Within r2SCAN molecular dynamics, the recoil ejection of H from the surface of initially bare W(110), then modified (added H: 3.5 per nm²) (kick along the outward normal to the H atom, which has 3 H-W bonds to the surface and is outermost, 0.85 nm² cell at 0 K, one trajectory after a recoil of 3.352 eV) is found to have a force on hydrogen directed back towards the surface at 2.18 fs of 1.75 eV/Å, a force on hydrogen directed back towards the surface at 4.72 fs of 2.05 eV/Å, a force on hydrogen directed back towards the surface at 8.14 fs of 1.68 eV/Å, a force on hydrogen directed back towards the surface at 12.28 fs of 0.61 eV/Å and a force on hydrogen directed back towards the surface at 20.51 fs of 0.21 eV/Å.
The recoil ejection of H from the surface of amorphous SiO2 (1.4 free OH nm⁻²) (outward normal impulse on an outermost hydrogen atom bound to 1 surface oxygen atom, recoil energy 7.391 eV, one trajectory in a 1.45 nm² simulation cell at 0 K) was studied in r2SCAN molecular dynamics (remark: a learned potential made the glass), where its force on hydrogen directed back towards the surface at 1.45 fs equals 3.31 eV/Å, its force on hydrogen directed back towards the surface at 3.06 fs equals 5.24 eV/Å, its force on hydrogen directed back towards the surface at 5.01 fs equals 4.61 eV/Å, its force on hydrogen directed back towards the surface at 8.22 fs equals 1.54 eV/Å and its force on hydrogen directed back towards the surface at 13.77 fs equals 0.17 eV/Å.